Computed values

| Compound | System | Theory | Remark | Potential energy relative to the slab at rest and the projectile at infinity [eV] |
|---|---|---|---|---|
| CH$_3$-saturated Si(111), one CH$_3$ per top Si | one impact of a neutral 50 eV Ar atom, incident along the normal, on a line that passes 1.03 Å from H 2.3 Å above the top and 1.30 Å from H 2.3 Å above the top, slab at 0 K, at the moment of the greatest force on the projectile | r²SCAN+rVV10 on r²SCAN geometries | not checked against measurements; one trajectory, not a mean | 28.05 |